1. amorphous As29Sb22Se30Te19: r2SCAN+rVV10 (remark: a learned potential made the glass) density (d) 5.209 g/cm³, modulus of elasticity in tension 19.4 GPa, mean coordination number ⟨r⟩ 2.59, bond length averaged over all bonds 2.634 Å, formation energy -0.0185 eV atom⁻¹
2. hafnium titanium aluminum oxide glass (Hf<sub>0.45</sub>Ti<sub>0.37</sub>Al<sub>0.18</sub>O<sub>1.91</sub>): r2SCAN+rVV10 (remark: a learned potential made the glass) density (d) 6.525 g/cm³, modulus of elasticity in tension 138 GPa, average cation coordination number 5.78, bond length averaged over all bonds 2.011 Å, formation energy -3.47 eV atom⁻¹
3. ITZO glass (Zn:In:Sn = 46:30:24): r2SCAN+rVV10 (remark: a learned potential made the glass) density (d) 6.429 g/cm³, modulus of elasticity in tension 115 GPa, average cation coordination number 5.13, bond length averaged over all bonds 2.080 Å, formation energy -1.70 eV atom⁻¹
4. SiAlYON glass (25.8 at.% Si, 11.5 at.% Al, 2.4 at.% Y, 36.2 at.% O and 24.1 at.% N): a learned potential mass per unit volume 2.931 g/cm³, atomic number density 81.59 atoms/nm³, average cation coordination number 4.216
5. Te-Se-Sb-S glass (24 at.% Se, 22 at.% Sb and 22 at.% S, balance Te): r2SCAN+rVV10 (remark: a learned potential made the glass) density (d) 5.007 g/cm³, modulus of elasticity in tension 19.8 GPa, bond length averaged over all bonds 2.617 Å, formation energy -0.0510 eV atom⁻¹
6. glassy Co-Fe-B (38 at.% Fe and 24 at.% B, balance Co): DFT (r2SCAN) (remark: a learned potential made the glass) density (d) 7.745 g/cm³, mean coordination number ⟨r⟩ 12.2, bond length averaged over all bonds 2.419 Å, formation energy -0.0114 eV atom⁻¹
7. hafnium zirconium tantalum oxide glass (Hf<sub>0.55</sub>Zr<sub>0.34</sub>Ta<sub>0.11</sub>O<sub>2.055</sub>): r2SCAN+rVV10 (remark: a learned potential made the glass) density (d) 7.945 g/cm³, modulus of elasticity in tension 143 GPa, average cation coordination number 6.40, bond length averaged over all bonds 2.103 Å, formation energy -3.62 eV atom⁻¹
8. hafnium yttrium tantalum oxide glass (Hf<sub>0.56</sub>Y<sub>0.34</sub>Ta<sub>0.1</sub>O<sub>1.88</sub>): r2SCAN+rVV10 (remark: a learned potential made the glass) density (d) 7.996 g/cm³, modulus of elasticity in tension 129 GPa, average cation coordination number 6.45, bond length averaged over all bonds 2.170 Å, formation energy -3.72 eV atom⁻¹